Calculated properties

Ir7NiGe4 (C2/m) | DFT (PBEsol) | mean distance from the Ir site to its first shell of neighbours: 2.789 Å